DFT results

| Formula | Space group | Case | Functional | Remark | Result |
|---|---|---|---|---|---|
| amorphous HfO2 with 6.7 OH per nm² | - | reaction O-H* + ZrCl4 → O-ZrCl3* + HCl, 1.19 nm² cell | optB88-vdW//r²SCAN+rVV10 | not checked against measurements; includes a surface proton's move; one patch of a glass that a learned potential made | E(adsorbed products) − E(separated reactants) -1.69 eV; E(separated products) − E(separated reactants) -1.37 eV; gaseous product desorption energy 0.32 eV |
| CH3CH2C(ads) → CH3CHC(ads) + H(ads) on Al-terminated θ-phase CuAl2(001) | - | - | rev-vdW-DF2 | the surface itself rearranges | d_TS(C-H), breaking bond 1.81 Å; abs(ν_imag) at the TS, rigid slab 581 cm⁻¹; net QTAIM charge on the adsorbate in the transition state -2.25 e; zero-point energy correction to the forward activation energy -0.19 eV |
| regular near-interface C-C bond in SiO2/polar-face 4H-SiC (model 4) | - | 1.1 Å into the 4H-SiC from interface 1, the Si face, (0001), of 4H-SiC against SiO2, total charge 0, reaction: C-C + NH3 → C-NH2 + H-C | HISS | one path at one site in one model; not checked against measurements | energy of the reaction-path starting point relative to the neutral site and NH3 at infinite separation 0.65 eV; energy at the top of the minimum-energy path relative to the unreacted neutral site and isolated NH3 4.05 eV; E_FS relative to neutral site + NH3(g) 1.76 eV |
| the aqueous cleavage of the Ge-Si bond of GeHF2-SiH3 (a cluster model of SiGe) by water | - | 3 further explicit waters, in pure water, associative path | DLPNO-CCSD(T)/CBS//B3LYP-D4 plus ωB97M-V/SMD solvation | this method missed its lab check; ωB97M-V's barriers for Ge and SiGe are far above those from measured etch rates | maximum Gibbs energy rise from the reactants or any minimum to a later transition state at 25 °C 178.1 kJ mol⁻¹; decadic logarithm of the Eyring–Polanyi rate per bond in s⁻¹ at 25 °C in neat water -18.4 |
| product complex of the gas-phase ligand exchange Cu(iPr-amd) + Al(CH3)2Cl → CuCl + Al(iPr-amd)(CH3)2 | - | singlet; iPr-amd: N,N'-diisopropylacetamidinate | ωB97X-D3(BJ) | - | S − ΣS(free reactants) at 298 K, 1 bar -206.8 J/(mol K); r_Cu–Al (extra reactant–reactant bond) 2.58 Å; Mayer bond order (MBO) of the additional Cu–Al bond linking the reactants 0.20; r_Cu–C (extra reactant–reactant bond) 2.06 Å; Mayer bond order (MBO) of the additional Cu–C bond linking the reactants 0.54; r_Cu–H (extra reactant–reactant bond) 1.93 Å |
| clean Cu(111) | - | reaction Hf(NEtMe)4 → Hf(NEtMe)3* + NEtMe* (Hf(NEtMe)4 = tetrakis(ethylmethylamido)hafnium) at a full inhibitor layer of ethanol (bound by EtOH → C2H5O* + ½ H2; 4.7 per nm²), less one molecule per cell,, 10 Pa gas pressure, 1.48 nm² cell | transition-state theory on optB88-vdW//r²SCAN+rVV10 | not checked against measurements; a product has no bond to the surface, and might desorb; from a constrained structure, not a true saddle; includes a rearrangement of the surface; the inhibitors move aside, over an unknown barrier; with estimated vibrations | log10(k_rev/s⁻¹) at 250 °C 3.1 |
| gas-phase reaction Al(CH3CH(CH2)CH3)2(iPr-amd) → AlH(CH3CH(CH2)CH3)(iPr-amd) + CH3C(CH2)CH3 | - | iPr-amd: N,N'-diisopropylacetamidinate | ωB97M(2)//PBE0-D3(BJ) | the same calculation in ωB97M-V missed its lab check | ΔH_r(T = 298 K) 107.5 kJ mol⁻¹ |
| aqueous [Fe(HCO3)(OH)(H2O)4]⁺ | - | octahedral, sextet, ligand bound by 1 O, protonated at O; ligand, in any protonation state: carbonate | B3LYP-D4/C-PCM with 12 explicit outer waters | - | average Fe–O(ligand) bond length 1.998 Å; Fe–O(H) bond length (avg.) 1.902 Å; average Fe–O_w bond distance 2.107 Å; no. of H-bonds donated to outer H₂O 8; count of accepted hydrogen bonds from outer-sphere water 5 |
| half-Heusler CuMgSb | F-43m | at the r2SCAN equilibrium geometry | HSE06 + Boltzmann transport with a constant mean free path | not checked against measurements | transverse orbital magnetoresistance ratio averaged over three axes for field times mean free path of 100 T nm 2.8 %; transverse orbital magnetoresistance ratio averaged over three axes for field times mean free path of 1000 T nm 110 %; longitudinal orbital magnetoresistance Δρ/ρ at Bℓ = 100 T nm, averaged over three axes 1.7 %; longitudinal orbital magnetoresistance Δρ/ρ at Bℓ = 1000 T nm, averaged over three axes 24 % |
| Br-transfer step from adsorbed SiH3Br to the Mo(111) surface, SiH3Br* → SiH3* + Br* | - | - | optB88-vdW//rev-vdW-DF2 | not checked against measurements | energy change of the surface reaction, each species adsorbed on its own -2.04 eV |
| NbNiAs2 | Pnma | r2SCAN structure, axes b < a < c | LAK | - | G/A (ballistic) across (001) 0.260 ×10¹⁵ S/m²; G/A (ballistic) across (100) 0.306 ×10¹⁵ S/m²; G/A (ballistic) across (010) 0.330 ×10¹⁵ S/m²; G/A (ballistic) across (110) 0.324 ×10¹⁵ S/m²; G/A (ballistic) across (101) 0.303 ×10¹⁵ S/m²; G/A (ballistic) across (011) 0.326 ×10¹⁵ S/m² |
| amorphous In-Ga-Zn oxide (In:Ga:Zn = 4:2:3) | - | O atom (bonded to 1 In, 1 Ga and 2 Zn; to 1 In, 1 Ga and 1 Zn without the defect; 3.01 Å from the defect) at interstitial H (charge +1; as a hydroxyl; nearest metals Zn at 2.4 Å, Zn at 2.5 Å, Zn at 2.6 Å, In at 2.8 Å and In at 3.6 Å) | r2SCAN | such values missed their lab check; a learned potential made the glass; includes a lasting rearrangement of the glass | oxygen-17 quadrupolar coupling C_Q 2.68 MHz; asymmetry parameter of the nuclear quadrupole interaction 0.49 |
| hcp Ru(0001) / Nb-terminated A15 Nb3Al(001) junction | - | from bottom to top, interface supercell of 17:4 surface cells, strain no more than 1.6%, close-packed rows 7° off those of the crystal before | r2SCAN | this method missed its lab check; an idealized interface; it has moments that may be an artifact | work of adhesion between lower Ru and upper Nb3Al 5.34 J/m^2 |
| Gd–Si co-doped polar o-phase Hf0.5Zr0.5O2 (Pca2_1) with Gd on 12.5% and Si on 6.25% of cation sites, compensated by vacancies on 3.12% of O sites | - | 0 GPa, one Hf13Zr13Gd4Si2O62 quasirandom supercell, lowest of the unconstrained ferroelectric switching paths found, 32 formula units | r2SCAN | not checked against measurements; a more distorted form of the stress-free polar phase is lower | switching barrier E_b 82.9 meV per formula unit |
| cluster of 3 Rh atoms on the bare InP(110) surface | - | lowest energy found, reactions with the surface allowed | r²SCAN+rVV10 | an atom lies within the surface; it reacts with the surface, and a lower structure may well be missing | shortest Rh-Rh bond length in the cluster 2.76 Å; shortest bond length to surface P 2.21 Å; Bader net charge on the supported cluster (positive = electron-deficient) -0.81 e; cluster net spin magnetic moment from Hirshfeld analysis 0.5 μB; binding energy of the cluster to the surface, relative to the free cluster in the same frozen geometry (positive if bound) 12.67 eV |
| bilayer-stepped 4H-SiC(000-1), otherwise H-saturated | - | reaction Cl* + H* → HCl(g) (recombinative desorption) at an atom of a step's edge and the lower terrace's nearest (Si-Cl and C-H), cell cross-section 2.62 nm² parallel to the surface | rev-vdW-DF2//r²SCAN+rVV10 | r2SCAN+rVV10 missed its lab check on barriers; the saddle may be that of another motion | activation barrier 4.03 eV; E_a,rev (from adsorbed products) -0.03 eV; energetic span of the reaction path, desorption included (largest rise from any state to a later one) 4.46 eV |
| wz-ZnO with Mg on 25% of all cation sites, ordered into alternate cation layers along c | - | Zn36Mg12O48 cell relaxed to zero stress, P reversal in 48 f.u., lowest-energy path obtained with no constraints imposed | HSE06 on r²SCAN+rVV10 geometries | not checked against measurements | switching barrier E_b 51.0 meV per formula unit |
| Si(100)-(2×1), with one H on each dimer atom | - | etch step (*Ge)2(*SiH)SiF + HF(g) → (*Ge)(*SiH)SiF2 + *GeH (HF breaking the Si-Ge back bond; Ge in place of two of the site's Si neighbours), 1.18 nm² cell | transition-state theory on rev-vdW-DF2//r²SCAN+rVV10 | r2SCAN+rVV10 missed its lab check on barriers | log10 of the gas-surface reaction rate per open site in s⁻¹ at 1 Torr and 25 °C, gas phase as the initial state -14.6; log10 of the gas-surface reaction rate per open site in s⁻¹ at 1 Torr and 250 °C, gas phase as the initial state -7.0; log10 of the gas-surface reaction rate per open site in s⁻¹ at 1 Torr and 600 °C, gas phase as the initial state -2.9; log10 of the first-order rate constant in s⁻¹ for reaction of the adsorbed reactant at 25 °C -10.0; log10 of the first-order rate constant in s⁻¹ for reaction of the adsorbed reactant at 250 °C -0.5; log10 of the first-order rate constant in s⁻¹ for reaction of the adsorbed reactant at 600 °C 4.6 |
| Ce:HfO2 in the non-polar Pbcn phase, 6.25% Ce on cation sites | - | -2% biaxial strain relative to the polar phase's (001) plane, lowest-energy orientation for this phase, one Hf30Ce2O64 SQS cell | HSE06 on r²SCAN+rVV10 geometries | not checked against measurements | energy relative to the polar o-phase (Pca2_1) film -41.5 meV per formula unit |
| reaction SiFI2⁺(g) → SiI2⁺(g) + F(g) | - | - | ωB97M-V//ωB97X-D3(BJ) | not checked against measurements | D(0 K) 5.84 eV |
| the gas-phase dissociation InHEt → InEt + H | - | - | CCSD(T)//ωB97X-D3(BJ) | not checked against measurements | bond strength (BDE, 0 K) 1.38 eV |
| otherwise H-covered Si(001)-2×1 | - | reaction SiHCl3(g) → SiHCl2* + Cl* (dissociative adsorption) at the two atoms of one dimer (bare Ge and bare Ge), 2.36 nm² cell | transition-state theory on ωB97M-V//r²SCAN+rVV10 | r2SCAN+rVV10 missed its lab check on barriers | log₁₀ of the first-order rate constant for reaction from the adsorbed state, in s⁻¹, at 800 °C 9.6; log₁₀ of the first-order rate constant for reaction from the adsorbed state, in s⁻¹, at 1000 °C 9.9 |
| Ge4Ni4Sc3 | Immm | r2SCAN-relaxed structure, a < b < c | HSE06 | - | G/A (ballistic) across (001) 0.231 ×10¹⁵ S/m²; G/A (ballistic) across (100) 0.342 ×10¹⁵ S/m²; G/A (ballistic) across (010) 0.231 ×10¹⁵ S/m²; G/A (ballistic) across (110) 0.321 ×10¹⁵ S/m²; G/A (ballistic) across (101) 0.336 ×10¹⁵ S/m²; G/A (ballistic) across (011) 0.236 ×10¹⁵ S/m² |
| gas-phase reaction TiCl3(NMe2) → TiCl3 + NMe2 | - | - | a collision-limit estimate on ωB97M-V//PBE0-D3(BJ) | not checked against measurements; unsure, as CCSD(T) disagrees | log10 of the upper limit to the high-pressure-limit rate constant (s⁻¹) at 200 °C -11.8; log10 of the upper limit to the high-pressure-limit rate constant (s⁻¹) at 300 °C -6.4; log10 of the upper limit to the high-pressure-limit rate constant (s⁻¹) at 400 °C -2.7 |